DFT results

- monoclinic Ni$_2$O$_5$As (space group C2/c): r2SCAN+U formation energy from the elements -1.24 eV/atom
- monoclinic CoZn$_3$Te$_5$ (space group P2$_1$): r2SCAN+rVV10 formation energy from the elements -0.36 eV/atom
- orthorhombic AgNaSiF$_6$ (space group Pnma): DFT-r2SCAN formation energy from the elements -2.86 eV/atom
- orthorhombic Nb$_8$Si (space group Cmcm): DFT-r2SCAN formation energy from the elements -0.21 eV/atom
- PmScSiO5 (space group P-1): r2SCAN+rVV10 formation energy from the elements -3.63 eV/atom
- tetragonal MnRbP (space group P4/nmm): r2SCAN+rVV10 formation energy from the elements -0.66 eV/atom
- monoclinic MoGeBi (space group C2/m), non-spin-polarized: r2SCAN+rVV10 formation energy from the elements -0.05 eV/atom
- monoclinic Mn$_5$O$_8$ (space group C2/m): r2SCAN+U formation energy from the elements -1.98 eV/atom
- rhombohedral Al$_4$Cd$_7$CaAs$_4$S$_8$ (space group R3m): r2SCAN+rVV10 formation energy from the elements -0.85 eV/atom
- orthorhombic Ta$_4$Ga$_5$O$_8$ (space group Cmcm), non-spin-polarized: DFT-r2SCAN formation energy from the elements -1.92 eV/atom
- cubic MoNbAlO$_7$ (space group P2$_1$3): HSE06+D3 formation energy from the elements -2.44 eV/atom
- orthorhombic InRu$_2$Sb$_5$ (space group Pmn2$_1$): r2SCAN+rVV10 formation energy from the elements -0.13 eV/atom
- triclinic Ga$_2$Au$_2$SiO$_4$ (space group P1): DFT-r2SCAN formation energy from the elements -1.75 eV/atom
- Ni2In-type SrF$_2$: DFT-r2SCAN formation energy from the elements -4.10 eV/atom; vs experiment: SrF2 (Fm-3m): formation enthalpy = -4.202 eV/atom (298 K)
- tetragonal RbNaN$_2$O$_6$ (space group I$\bar{4}$2d): DFT-r2SCAN formation energy from the elements -0.97 eV/atom
- monoclinic Be$_{23}$Si$_3$P$_{14}$ (space group Pm): DFT-r2SCAN formation energy from the elements -0.21 eV/atom
- In4Si (space group P-43m): DFT-r2SCAN formation energy from the elements 0.25 eV/atom
- orthorhombic CoLaSr$_2$O$_5$ (space group Fmmm): r2SCAN+U formation energy from the elements -2.75 eV/atom
- rhombohedral RuMn$_3$Si$_4$ (space group R3): DFT-r2SCAN formation energy from the elements -0.42 eV/atom
- monoclinic Y$_4$O$_5$ (space group P2), non-spin-polarized: DFT-r2SCAN formation energy from the elements -3.53 eV/atom
- Ba4CoFeN4 (space group P-1): DFT-r2SCAN formation energy from the elements -0.60 eV/atom
- BeB10CAs2 (space group Cm): r2SCAN+rVV10 formation energy from the elements -0.06 eV/atom
- rhombohedral SiS$_2$O$_8$ (space group R$\bar{3}$): r2SCAN+rVV10 formation energy from the elements -1.72 eV/atom
- monoclinic Ni$_2$P$_2$O$_7$ (space group C2/c): r2SCAN+U formation energy from the elements -2.10 eV/atom
- PtAlNbO6 (space group Pbcn): DFT-r2SCAN formation energy from the elements -2.23 eV/atom
- ZnGa2O2 (space group P21/c): DFT-r2SCAN formation energy from the elements -1.38 eV/atom
- Sr4ScO5 (space group C2/m): DFT-r2SCAN formation energy from the elements -2.99 eV/atom
- MoB2O6 (space group P1): DFT-r2SCAN formation energy from the elements -2.28 eV/atom
- Sr5As2S2 (space group P21/c): DFT-r2SCAN formation energy from the elements -1.82 eV/atom
- trigonal NiLa$_3$O$_4$ (space group P3m1): DFT-r2SCAN formation energy from the elements -3.10 eV/atom
- hexagonal GaMn$_2$TiC$_2$ (space group P6$_3$/mmc): DFT-r2SCAN formation energy from the elements -0.44 eV/atom
- hexagonal GaIn$_2$NiO$_6$ (space group P$\bar{6}$m2): DFT-r2SCAN formation energy from the elements -1.67 eV/atom